* orthorhombic (Pca2_1) Hf₀.₅Zr₀.₅O₂(001) ferroelectric capacitor with W(110) electrodes at zero bias, 8 cation planes thick, ordered alloy, bcc W strained to fit the film, abrupt single-domain model, polarization counted from cubic fluorite, with 1/6 O removed for each outermost cation at its top interface, at the top electrode: RPBE on r2SCAN+rVV10 geometries (remark: the same calculation in r2SCAN+rVV10 missed its lab check; includes any change in the interface's bonding) Δφ_Bn on switching P from pointing toward the electrode to pointing away from it -0.36 eV